When a 4-atom Ni cluster on the β-Si3N4(10-10) surface with NH2 and NH groups at 4.5 and 4.5 per nm², respectively (lowest form found, unreacted with the surface) is calculated with rev-vdW-DF2 (remark: the same calculation in r2SCAN+rVV10 missed its lab check; an atom lies within the surface; rests on an intact structure that is metastable against reacting with the surface), the fragmentation energy into adsorbed clusters of 2 and 2 atoms is 2.20 eV.
When a 4-atom Ta nanocluster on the CH3-capped Si(111) surface, one CH3 per top Si atom (lowest form found, unreacted with the surface) is calculated with r²SCAN+rVV10 (remark: this method missed its lab check; includes a change of depth between the clusters; rests on an intact structure that is metastable against reacting with the surface), the fragmentation energy into adsorbed clusters of 2 and 2 atoms is 6.95 eV.